Calculated properties

Crystal & Symmetry & Functional & Result & lab value \\
\hline
epsilon-TaN & P-62m & Eliashberg theory (on r2SCAN's linear response, with PBEsol's spin-orbit correction) & Sommerfeld coefficient γ (r2SCAN, SOC-corrected where applicable) 0.44 mJ/(mol K²); anisotropic Eliashberg T$_c$ (r2SCAN, with any spin-orbit correction) 0.0 K; electron-phonon coupling constant λ 0.12; T$_c$ (isotropic Migdal–Eliashberg) 0.0 K; r2SCAN λ⟨ω²⟩ with spin-orbit correction where applied 233 meV²; r2SCAN logarithmically averaged phonon energy ħω_log, with the spin-orbit coupling correction if any 29.8 meV & superconducting temperature 1.8 K (ε, hexagonal) \\
Ca$_5$PN$_5$ & Pbcm & AMSET (on r2SCAN's bands) & photodiode electron mobility μ$_n$ 29.9 cm²/Vs; hole drift mobility in the photodiode 2.0 cm²/Vs & - \\
Al$_3$CoLu$_2$ & P6$_3$/mmc & r²SCAN & density ρ 7.63 g/cm^3; decomposition energy ΔE$_d$ (compound minus competing phases) -11 meV atom⁻¹; cohesive energy (E$_{coh}$) 4.52 eV per atom; DOS at the Fermi level 0.42 per eV per atom & - \\
rhombohedral YOF (0001) surface & R-3m & r²SCAN & surface energy 0.52 J m-2 & - \\